Calculated properties

gaseous InH2(OEt), name: ethoxodihydridoindium
functional: r²SCAN-D4//ωB97X-D3(BJ)
remark: not checked against measurements
vertical ionization energy: 9.28 eV
adiabatic ionization energy: 8.43 eV
vertical electron affinity: 0.27 eV
adiabatic electron affinity: 0.83 eV
anion vertical detachment energy: 1.60 eV

aqueous [Cu(C4H13N3)(H2O)]⁺, roughly tetrahedral, singlet, ligand bound by 3 amine N; ligand, in any protonation state: diethylenetriamine
functional: ωB97M-V/SMD//B3LYP-D4 with 12 explicit outer waters
total intrinsic atomic orbital charge on the outer waters: 0.09 e

vanadium aluminum carbide (V₂AlC) (P6₃/mmc, hexagonal), diffusion of interstitial H
functional: r²SCAN
remark: not checked against measurements
migration barrier for diffusion in three dimensions (without zero-point energy): 2.19 eV
migration barrier for diffusion in three dimensions (with zero-point energy): 2.28 eV

amorphous SiO₂ with 4.1×10¹⁴ OH/cm², inhibitor layer of (tert-butyl)(dimethylamino)dimethylsilane (bound by SiMe2(tBu)(NMe2) + H* → SiC6H15* + C2H7N), cell footprint 1.45 nm²
functional: optB88-vdW//r²SCAN+rVV10
remark: r2SCAN+rVV10 missed its lab check on layers' densities and losses; one patch of a glass that a learned potential made; the slab has a lower form
saturation coverage (until sites run out or further molecules gain over 0.6 eV less than the first): 2.1 molecules per nm²

free pair of neutral oxygen and antimony atoms, lowest state identified, atoms colliding head-on, vs. initial relative kinetic energy
functional: scalar-relativistic CCSD(T)
remark: not checked against measurements
distance of closest approach (at 1000 eV): 0.4706 Å
distance of closest approach (at 3000 eV): 0.3035 Å

gaseous AlH(iBu), name: hydrido(isobutyl)aluminium
functional: ωB97X-D3(BJ)
zero-point energy: 3.459 eV

antipolar orthorhombic (Pbca) ZrO2 with Sc on 6.25% of the cation sites and compensating vacancies on 1.56% of the O sites, clamped to the polar phase's (111) plane at +3% biaxial strain, in its own lowest orientation, one quasi-random Zr30Sc2O63 cell
functional: r²SCAN+rVV10
volume per cation site: 34.86 Å³
mean in-plane stress (positive if tensile): 9.8 GPa

amorphous oxide of In and Zn in the atomic ratio 1:3, Zn atom (bonded to 4 O; 3.35 Å from the defect) (the lower in coupling of 2 such) at an O vacancy (charge +2; the missing O was bonded to 1 In and 3 Zn; nearest metals Zn at 1.7 Å, In at 2.0 Å, Zn at 2.6 Å, Zn at 3.1 Å and Zn at 3.2 Å)
functional: HSE06 on r²SCAN geometries
remark: such values missed their lab check; a learned potential made the glass
quadrupole coupling C_Q of ⁶⁷Zn: 16.0 MHz

bare CoSi₂(111) slab whose topmost trilayer is Si–Co–Si, C atom (bonded to H and 2 C; one of 3 alike) of intact adsorbed pyridine, at a coverage of 0.91/nm²
functional: PBEsol ΔSCF on r²SCAN+rVV10 geometries
remark: its lab check passed, but had no case like this
core-level C 1s binding energy (from the Fermi level, calibrated to one measured line): 285.00 eV

substrate-free ZrO₂ film 16 cation layers thick, cut parallel to the (011) plane of the monoclinic P21/c crystal, clean surface
functional: r²SCAN on r²SCAN+rVV10 geometries
remark: not checked against measurements
surface energy (mean of both faces): 1.59 J/m2
energy relative to the bulk monoclinic (P21/c) phase: 234.7 meV per cation
magnitude of the difference between its faces' vacuum levels: 0.00 eV

In-Ga-Zn oxide (amorphous, 1:4:1 metal atomic ratio), O atom (bonded to 2 Ga and 1 Zn; 3.30 Å from the defect) at an O vacancy holding one H (charge +1; as H on metal; the missing O was bonded to 3 Ga; nearest metals Ga at 1.8 Å, Ga at 2.0 Å, Ga at 2.2 Å, Ga at 3.1 Å and Zn at 3.1 Å)
functional: LAK on r²SCAN geometries
remark: such values missed their lab check; a learned potential made the glass
quadrupole coupling C_Q of ¹⁷O: 5.14 MHz

F-decorated O vacancy near the interface of amorphous SiO₂ on amorphous InGaZnO₄, z = 0.7 Å into amorphous InGaZnO₄, with z = 0 at interface 2
functional: HSE
remark: one site in one model; shallow levels aren't counted
stable charge across the gap of amorphous InGaZnO4: 1 e